Calculated properties

gaseous AsEt2, name: diethylarsenic / G0W0@ωB97X-D3(BJ)//ωB97X-D3(BJ) (remark: not checked against measurements) / E_B of occupied level 1 (numbered from the HOMO, degenerate levels grouped): 7.9 eV / E_B of occupied level 2 (numbered from the HOMO, degenerate levels grouped): 9.2 eV / E_B of occupied level 3 (numbered from the HOMO, degenerate levels grouped): 9.6 eV / E_B of occupied level 4 (numbered from the HOMO, degenerate levels grouped): 10.5 eV / E_B of occupied level 5 (numbered from the HOMO, degenerate levels grouped): 12.5 eV / E_B of occupied level 6 (numbered from the HOMO, degenerate levels grouped): 12.9 eV
gaseous Co(CO)2(NO)(PH3), name: dicarbonyl(nitrosyl)(phosphine)cobalt / G0W0@ωB97X-D3(BJ)//ωB97X-D3(BJ) (remark: not checked against measurements; spin-contaminated) / E_B of occupied level 1 (numbered from the HOMO, degenerate levels grouped): 7.9 eV / E_B of occupied level 2 (numbered from the HOMO, degenerate levels grouped): 8.1 eV / E_B of occupied level 3 (numbered from the HOMO, degenerate levels grouped): 8.5 eV / E_B of occupied level 4 (numbered from the HOMO, degenerate levels grouped): 8.6 eV / E_B of occupied level 5 (numbered from the HOMO, degenerate levels grouped): 8.7 eV / E_B of occupied level 6 (numbered from the HOMO, degenerate levels grouped): 9.5 eV
gaseous SiH3(NHMe), name: (methylamino)silane / G0W0@ωB97X-D3(BJ)//ωB97X-D3(BJ) / E_B of occupied level 1 (numbered from the HOMO, degenerate levels grouped): 9.4 eV / E_B of occupied level 2 (numbered from the HOMO, degenerate levels grouped): 12.5 eV / E_B of occupied level 3 (numbered from the HOMO, degenerate levels grouped): 13.1 eV / E_B of occupied level 4 (numbered from the HOMO, degenerate levels grouped): 14.6 eV / E_B of occupied level 5 (numbered from the HOMO, degenerate levels grouped): 15.2 eV / E_B of occupied level 6 (numbered from the HOMO, degenerate levels grouped): 16.3 eV
gaseous AlMe(NH2), name: amido(methyl)aluminium / G0W0@ωB97X-D3(BJ)//ωB97X-D3(BJ) (remark: not checked against measurements) / E_B of occupied level 1 (numbered from the HOMO, degenerate levels grouped): 7.6 eV / E_B of occupied level 2 (numbered from the HOMO, degenerate levels grouped): 9.9 eV / E_B of occupied level 3 (numbered from the HOMO, degenerate levels grouped): 10.9 eV / E_B of occupied level 4 (numbered from the HOMO, degenerate levels grouped): 11.4 eV / E_B of occupied level 5 (numbered from the HOMO, degenerate levels grouped): 13.9 eV / E_B of occupied level 6 (numbered from the HOMO, degenerate levels grouped): 14.5 eV
gaseous GaMe2(OCH2CF3), name: dimethyl(2,2,2-trifluoroethoxo)gallium / G0W0@ωB97X-D3(BJ)//ωB97X-D3(BJ) / E_B of occupied level 1 (numbered from the HOMO, degenerate levels grouped): 10.3 eV
gaseous AsMe2(NiPr2), name: (diisopropylamino)dimethylarsine / G0W0@ωB97X-D3(BJ)//ωB97X-D3(BJ) / E_B of occupied level 1 (numbered from the HOMO, degenerate levels grouped): 7.8 eV / E_B of occupied level 2 (numbered from the HOMO, degenerate levels grouped): 8.6 eV / E_B of occupied level 3 (numbered from the HOMO, degenerate levels grouped): 11.0 eV / E_B of occupied level 4 (numbered from the HOMO, degenerate levels grouped): 11.2 eV / E_B of occupied level 5 (numbered from the HOMO, degenerate levels grouped): 11.9 eV / E_B of occupied level 6 (numbered from the HOMO, degenerate levels grouped): 12.7 eV
gaseous NMe2Pr, name: N,N-dimethylpropylamine / G0W0@ωB97X-D3(BJ)//ωB97X-D3(BJ) / E_B of occupied level 1 (numbered from the HOMO, degenerate levels grouped): 8.5 eV / E_B of occupied level 2 (numbered from the HOMO, degenerate levels grouped): 11.9 eV / E_B of occupied level 3 (numbered from the HOMO, degenerate levels grouped): 12.4 eV / E_B of occupied level 4 (numbered from the HOMO, degenerate levels grouped): 13.1 eV / E_B of occupied level 5 (numbered from the HOMO, degenerate levels grouped): 13.6 eV / E_B of occupied level 6 (numbered from the HOMO, degenerate levels grouped): 13.9 eV
gaseous SnF3Br, name: bromotrifluorotin / G0W0@ωB97X-D3(BJ)//ωB97X-D3(BJ) / E_B of occupied level 1 (numbered from the HOMO, degenerate levels grouped): 12.5 eV
gaseous Si(CH2tBu)(OMe)3, name: trimethoxy(neopentyl)silane / G0W0@ωB97X-D3(BJ)//ωB97X-D3(BJ) / E_B of occupied level 1 (numbered from the HOMO, degenerate levels grouped): 10.2 eV / E_B of occupied level 2 (numbered from the HOMO, degenerate levels grouped): 10.8 eV / E_B of occupied level 3 (numbered from the HOMO, degenerate levels grouped): 11.4 eV / E_B of occupied level 4 (numbered from the HOMO, degenerate levels grouped): 11.5 eV / E_B of occupied level 5 (numbered from the HOMO, degenerate levels grouped): 11.7 eV / E_B of occupied level 6 (numbered from the HOMO, degenerate levels grouped): 12.1 eV
gaseous HfCl3(Me-amd), name: trichloro(N,N'-dimethylacetamidinato)hafnium / G0W0@ωB97X-D3(BJ)//ωB97X-D3(BJ) (remark: not checked against measurements) / E_B of occupied level 1 (numbered from the HOMO, degenerate levels grouped): 9.0 eV / E_B of occupied level 2 (numbered from the HOMO, degenerate levels grouped): 10.9 eV / E_B of occupied level 3 (numbered from the HOMO, degenerate levels grouped): 11.1 eV / E_B of occupied level 4 (numbered from the HOMO, degenerate levels grouped): 11.4 eV / E_B of occupied level 5 (numbered from the HOMO, degenerate levels grouped): 11.8 eV / E_B of occupied level 6 (numbered from the HOMO, degenerate levels grouped): 12.0 eV
gaseous Si(SiH3)F, name: fluoro(silyl)silicon / G0W0@ωB97X-D3(BJ)//ωB97X-D3(BJ) / E_B of occupied level 1 (numbered from the HOMO, degenerate levels grouped): 8.7 eV / E_B of occupied level 2 (numbered from the HOMO, degenerate levels grouped): 12.6 eV / E_B of occupied level 3 (numbered from the HOMO, degenerate levels grouped): 13.3 eV / E_B of occupied level 4 (numbered from the HOMO, degenerate levels grouped): 15.9 eV / E_B of occupied level 5 (numbered from the HOMO, degenerate levels grouped): 17.8 eV / E_B of occupied level 6 (numbered from the HOMO, degenerate levels grouped): 18.7 eV
gaseous Ru(allyl)(cod), name: (allyl)(1,5-cyclooctadiene)ruthenium / G0W0@ωB97X-D3(BJ)//ωB97X-D3(BJ) (remark: not checked against measurements) / E_B of occupied level 1 (numbered from the HOMO, degenerate levels grouped): 6.8 eV / E_B of occupied level 2 (numbered from the HOMO, degenerate levels grouped): 7.3 eV / E_B of occupied level 3 (numbered from the HOMO, degenerate levels grouped): 7.4 eV / E_B of occupied level 4 (numbered from the HOMO, degenerate levels grouped): 7.7 eV / E_B of occupied level 5 (numbered from the HOMO, degenerate levels grouped): 7.8 eV / E_B of occupied level 6 (numbered from the HOMO, degenerate levels grouped): 8.0 eV
gaseous Mo(O)Et, name: ethyloxomolybdenum / G0W0@ωB97X-D3(BJ)//ωB97X-D3(BJ) (remark: not checked against measurements) / E_B of occupied level 1 (numbered from the HOMO, degenerate levels grouped): 7.4 eV / E_B of occupied level 2 (numbered from the HOMO, degenerate levels grouped): 8.2 eV / E_B of occupied level 3 (numbered from the HOMO, degenerate levels grouped): 8.9 eV / E_B of occupied level 4 (numbered from the HOMO, degenerate levels grouped): 9.5 eV / E_B of occupied level 5 (numbered from the HOMO, degenerate levels grouped): 10.1 eV / E_B of occupied level 6 (numbered from the HOMO, degenerate levels grouped): 11.8 eV
gaseous GeF2I2, name: difluorodiiodogermane / G0W0@ωB97X-D3(BJ)//ωB97X-D3(BJ) / E_B of occupied level 1 (numbered from the HOMO, degenerate levels grouped): 10.6 eV / E_B of occupied level 2 (numbered from the HOMO, degenerate levels grouped): 11.1 eV / E_B of occupied level 3 (numbered from the HOMO, degenerate levels grouped): 12.2 eV / E_B of occupied level 4 (numbered from the HOMO, degenerate levels grouped): 14.1 eV / E_B of occupied level 5 (numbered from the HOMO, degenerate levels grouped): 14.9 eV / E_B of occupied level 6 (numbered from the HOMO, degenerate levels grouped): 15.2 eV
gaseous InH(NH2), name: amidohydridoindium / G0W0@ωB97X-D3(BJ)//ωB97X-D3(BJ) (remark: not checked against measurements) / E_B of occupied level 1 (numbered from the HOMO, degenerate levels grouped): 7.8 eV / E_B of occupied level 2 (numbered from the HOMO, degenerate levels grouped): 9.3 eV / E_B of occupied level 3 (numbered from the HOMO, degenerate levels grouped): 10.9 eV / E_B of occupied level 4 (numbered from the HOMO, degenerate levels grouped): 11.6 eV / E_B of occupied level 5 (numbered from the HOMO, degenerate levels grouped): 13.8 eV / E_B of occupied level 6 (numbered from the HOMO, degenerate levels grouped): 14.4 eV
gaseous Ga(OAc)2, name: bis(acetato)gallium / G0W0@ωB97X-D3(BJ)//ωB97X-D3(BJ) (remark: not checked against measurements) / E_B of occupied level 1 (numbered from the HOMO, degenerate levels grouped): 8.2 eV / E_B of occupied level 2 (numbered from the HOMO, degenerate levels grouped): 11.0 eV / E_B of occupied level 3 (numbered from the HOMO, degenerate levels grouped): 11.3 eV / E_B of occupied level 4 (numbered from the HOMO, degenerate levels grouped): 11.5 eV / E_B of occupied level 5 (numbered from the HOMO, degenerate levels grouped): 11.7 eV / E_B of occupied level 6 (numbered from the HOMO, degenerate levels grouped): 12.0 eV
gaseous SiOCl(OH), name: chloro(hydroxo)oxosilicon / G0W0@ωB97X-D3(BJ)//ωB97X-D3(BJ) / E_B of occupied level 1 (numbered from the HOMO, degenerate levels grouped): 11.4 eV / E_B of occupied level 2 (numbered from the HOMO, degenerate levels grouped): 11.7 eV / E_B of occupied level 3 (numbered from the HOMO, degenerate levels grouped): 12.9 eV / E_B of occupied level 4 (numbered from the HOMO, degenerate levels grouped): 13.5 eV / E_B of occupied level 5 (numbered from the HOMO, degenerate levels grouped): 14.9 eV / E_B of occupied level 6 (numbered from the HOMO, degenerate levels grouped): 15.7 eV
gaseous AlH3(thf), name: trihydrido(tetrahydrofuran)aluminium / G0W0@ωB97X-D3(BJ)//ωB97X-D3(BJ) / E_B of occupied level 1 (numbered from the HOMO, degenerate levels grouped): 10.1 eV
gaseous BiF4, name: bismuth tetrafluoride / G0W0@ωB97X-D3(BJ)//ωB97X-D3(BJ) (remark: not checked against measurements) / E_B of occupied level 1 (numbered from the HOMO, degenerate levels grouped): 11.6 eV / E_B of occupied level 2 (numbered from the HOMO, degenerate levels grouped): 15.0 eV / E_B of occupied level 3 (numbered from the HOMO, degenerate levels grouped): 15.4 eV / E_B of occupied level 4 (numbered from the HOMO, degenerate levels grouped): 16.2 eV / E_B of occupied level 5 (numbered from the HOMO, degenerate levels grouped): 17.0 eV / E_B of occupied level 6 (numbered from the HOMO, degenerate levels grouped): 21.1 eV
gaseous Co(O2CH)2, name: bis(formato)cobalt / G0W0@ωB97X-D3(BJ)//ωB97X-D3(BJ) (remark: not checked against measurements) / E_B of occupied level 1 (numbered from the HOMO, degenerate levels grouped): 10.9 eV / E_B of occupied level 2 (numbered from the HOMO, degenerate levels grouped): 11.1 eV / E_B of occupied level 3 (numbered from the HOMO, degenerate levels grouped): 11.3 eV / E_B of occupied level 4 (numbered from the HOMO, degenerate levels grouped): 11.8 eV / E_B of occupied level 5 (numbered from the HOMO, degenerate levels grouped): 11.9 eV / E_B of occupied level 6 (numbered from the HOMO, degenerate levels grouped): 12.0 eV
gaseous Ir(PMe3), name: (trimethylphosphine)iridium / G0W0@ωB97X-D3(BJ)//ωB97X-D3(BJ) (remark: not checked against measurements) / E_B of occupied level 1 (numbered from the HOMO, degenerate levels grouped): 6.5 eV / E_B of occupied level 2 (numbered from the HOMO, degenerate levels grouped): 6.9 eV / E_B of occupied level 3 (numbered from the HOMO, degenerate levels grouped): 7.3 eV / E_B of occupied level 4 (numbered from the HOMO, degenerate levels grouped): 7.3 eV / E_B of occupied level 5 (numbered from the HOMO, degenerate levels grouped): 7.9 eV / E_B of occupied level 6 (numbered from the HOMO, degenerate levels grouped): 11.2 eV
gaseous Sn(MeCp)2, name: bis(methylcyclopentadienyl)tin / G0W0@ωB97X-D3(BJ)//ωB97X-D3(BJ) / E_B of occupied level 1 (numbered from the HOMO, degenerate levels grouped): 7.7 eV
gaseous BMeI, name: iodo(methyl)boron / G0W0@ωB97X-D3(BJ)//ωB97X-D3(BJ) (remark: not checked against measurements) / E_B of occupied level 1 (numbered from the HOMO, degenerate levels grouped): 8.0 eV / E_B of occupied level 2 (numbered from the HOMO, degenerate levels grouped): 10.1 eV / E_B of occupied level 3 (numbered from the HOMO, degenerate levels grouped): 10.4 eV / E_B of occupied level 4 (numbered from the HOMO, degenerate levels grouped): 10.5 eV / E_B of occupied level 5 (numbered from the HOMO, degenerate levels grouped): 12.1 eV / E_B of occupied level 6 (numbered from the HOMO, degenerate levels grouped): 12.5 eV
gaseous AlMe3, name: trimethylaluminium (TMA) / G0W0@ωB97X-D3(BJ)//ωB97X-D3(BJ) / E_B of occupied level 1 (numbered from the HOMO, degenerate levels grouped): 10.1 eV
gaseous ZnMe(tBu), name: (tert-butyl)(methyl)zinc / G0W0@ωB97X-D3(BJ)//ωB97X-D3(BJ) / E_B of occupied level 1 (numbered from the HOMO, degenerate levels grouped): 8.5 eV
gaseous Ru(OAc)2, name: bis(acetato)ruthenium / G0W0@ωB97X-D3(BJ)//ωB97X-D3(BJ) (remark: not checked against measurements) / E_B of occupied level 1 (numbered from the HOMO, degenerate levels grouped): 8.3 eV / E_B of occupied level 2 (numbered from the HOMO, degenerate levels grouped): 8.6 eV / E_B of occupied level 3 (numbered from the HOMO, degenerate levels grouped): 9.1 eV / E_B of occupied level 4 (numbered from the HOMO, degenerate levels grouped): 9.2 eV / E_B of occupied level 5 (numbered from the HOMO, degenerate levels grouped): 9.6 eV / E_B of occupied level 6 (numbered from the HOMO, degenerate levels grouped): 10.9 eV
gaseous nOctSH, name: 1-octanethiol / G0W0@ωB97X-D3(BJ)//ωB97X-D3(BJ) / E_B of occupied level 1 (numbered from the HOMO, degenerate levels grouped): 9.2 eV / E_B of occupied level 2 (numbered from the HOMO, degenerate levels grouped): 11.0 eV / E_B of occupied level 3 (numbered from the HOMO, degenerate levels grouped): 11.4 eV / E_B of occupied level 4 (numbered from the HOMO, degenerate levels grouped): 11.8 eV / E_B of occupied level 5 (numbered from the HOMO, degenerate levels grouped): 11.9 eV / E_B of occupied level 6 (numbered from the HOMO, degenerate levels grouped): 12.2 eV
gaseous TeCl(NHtBu), name: (tert-butylamido)chlorotellurium / G0W0@ωB97X-D3(BJ)//ωB97X-D3(BJ) / E_B of occupied level 1 (numbered from the HOMO, degenerate levels grouped): 8.2 eV
gaseous TeMe, name: methyltellurium / G0W0@ωB97X-D3(BJ)//ωB97X-D3(BJ) (remark: not checked against measurements) / E_B of occupied level 1 (numbered from the HOMO, degenerate levels grouped): 8.0 eV / E_B of occupied level 2 (numbered from the HOMO, degenerate levels grouped): 8.4 eV / E_B of occupied level 3 (numbered from the HOMO, degenerate levels grouped): 9.4 eV / E_B of occupied level 4 (numbered from the HOMO, degenerate levels grouped): 11.2 eV / E_B of occupied level 5 (numbered from the HOMO, degenerate levels grouped): 11.5 eV / E_B of occupied level 6 (numbered from the HOMO, degenerate levels grouped): 14.9 eV
gaseous Sn(iPr), name: isopropyltin / G0W0@ωB97X-D3(BJ)//ωB97X-D3(BJ) (remark: not checked against measurements) / E_B of occupied level 1 (numbered from the HOMO, degenerate levels grouped): 6.6 eV / E_B of occupied level 2 (numbered from the HOMO, degenerate levels grouped): 8.2 eV / E_B of occupied level 3 (numbered from the HOMO, degenerate levels grouped): 8.5 eV / E_B of occupied level 4 (numbered from the HOMO, degenerate levels grouped): 12.2 eV / E_B of occupied level 5 (numbered from the HOMO, degenerate levels grouped): 12.2 eV / E_B of occupied level 6 (numbered from the HOMO, degenerate levels grouped): 12.6 eV
gaseous NsBu2, name: di-sec-butylaminyl radical / G0W0@ωB97X-D3(BJ)//ωB97X-D3(BJ) (remark: not checked against measurements) / E_B of occupied level 1 (numbered from the HOMO, degenerate levels grouped): 9.1 eV / E_B of occupied level 2 (numbered from the HOMO, degenerate levels grouped): 9.4 eV / E_B of occupied level 3 (numbered from the HOMO, degenerate levels grouped): 10.0 eV / E_B of occupied level 4 (numbered from the HOMO, degenerate levels grouped): 11.3 eV / E_B of occupied level 5 (numbered from the HOMO, degenerate levels grouped): 11.9 eV / E_B of occupied level 6 (numbered from the HOMO, degenerate levels grouped): 12.1 eV
gaseous WOCl2, name: dichlorooxotungsten / G0W0@ωB97X-D3(BJ)//ωB97X-D3(BJ) (remark: not checked against measurements; a ground state's spin is unsure) / E_B of occupied level 1 (numbered from the HOMO, degenerate levels grouped): 8.9 eV / E_B of occupied level 2 (numbered from the HOMO, degenerate levels grouped): 10.0 eV / E_B of occupied level 3 (numbered from the HOMO, degenerate levels grouped): 12.3 eV / E_B of occupied level 4 (numbered from the HOMO, degenerate levels grouped): 12.5 eV / E_B of occupied level 5 (numbered from the HOMO, degenerate levels grouped): 12.6 eV / E_B of occupied level 6 (numbered from the HOMO, degenerate levels grouped): 12.7 eV